DFT results

With DFT-r2SCAN, we obtain for a freestanding sheet of BSb (boron antimonide) a softest optical mode frequency at q = 0 (negative if unstable) of -185.8 1/cm.
With DFT-PBEsol, we obtain for matlockite-type BaFI ([100] axis strained uniaxially by +1.6%) a softest optical mode frequency at q = 0 (negative if unstable) of 65.35 1/cm, a mean high-frequency relative permittivity of 3.895 and a long-wavelength refractive index n∞ averaged over polarisation directions of 1.974.
With DFT-PBEsol, we obtain for cubic ordered Si0.125Ge0.875 (P-43m, cubic) a softest optical mode frequency at q = 0 (negative if unstable) of 70.57 1/cm.
Calculations on HfGeO4 (Cmmm) (-1.5% biaxial strain in the (001) plane) with SevenNet-l3i5 (machine-learned potential) yield a softest optical mode frequency at q = 0 (negative if unstable) of 131.8 1/cm.
Calculations on tetragonal NaSb (P4/mmm, tetragonal) (under biaxial strain of +2% in the (001) plane) with PET-OMat-S (machine-learned potential) yield a softest optical mode frequency at q = 0 (negative if unstable) of 104.3 1/cm.
Calculations on hexagonal close-packed zirconium (under biaxial strain of -1.5% in the (10-10) plane) with EAM (force field) yield a softest optical mode frequency at q = 0 (negative if unstable) of 82.63 1/cm.
With DFT-PBEsol, we obtain for rhombohedral ordered Na0.5Li0.5NbO3 (R3, rhombohedral) (at 4.5 GPa) a softest optical mode frequency at q = 0 (negative if unstable) of 131.5 1/cm, a mean high-frequency relative permittivity of 5.480, a long-wavelength refractive index n∞ averaged over polarisation directions of 2.341 and an optical anisotropy Δn (ne − no) of -0.039.
Calculations on rhombohedral InAlO3 (R3m, rhombohedral) (under biaxial strain of -2.25% in the (10-10) plane) with DFT-PBE yield a softest optical mode frequency at q = 0 (negative if unstable) of 180.3 1/cm.
With DFT-PBE, we obtain for a freestanding sheet of ordered In0.5Ga0.5S0.5Se0.5 a softest optical mode frequency at q = 0 (negative if unstable) of 50.81 1/cm.
With DFT-PBEsol, we obtain for tetragonal ordered GeS0.25Se0.75 (P4/mmm, tetragonal) a softest optical mode frequency at q = 0 (negative if unstable) of -99.29 1/cm.
With PET-OMAD-S (machine-learned potential), we obtain for trigonal ordered Cd0.5Zn0.5S0.5Se0.5 (P3m1, trigonal) a softest optical mode frequency at q = 0 (negative if unstable) of 28.57 1/cm.
With DFT-PBEsol, we obtain for tetragonal WSiO4 (I-4m2, tetragonal) a softest optical mode frequency at q = 0 (negative if unstable) of 209.7 1/cm.